Q: What does r²SCAN+rVV10 give for tetragonal PrSF(001)/cubic SrN₂O₆(100)?
A: The work of separation is 0.352 J/m², the shortest distance across is 2.60 Å and the interface dipole is -0.186 eV.

Task: estimate the r²SCAN+rVV10 result for δ-NbN(100)/trigonal boron oxide (101̄1), coincidence cell 2 (remark: this method failed a lab check: work of separation).
Answer: work of separation 0.650 J/m²

Task: estimate the r²SCAN+rVV10 result for cubic zirconium nitride (100)/cubic ZrRu(100), coincidence cell 2.
Answer: work of separation 3.22 J/m², shortest distance across 2.16 Å and contact potential -1.88 eV

Task: estimate the r²SCAN+rVV10 result for rhombohedral potassium bromate (112̄0)/tetragonal tin dioxide (101).
Answer: work of separation 0.999 J/m², shortest distance across 2.13 Å and interface dipole -1.82 eV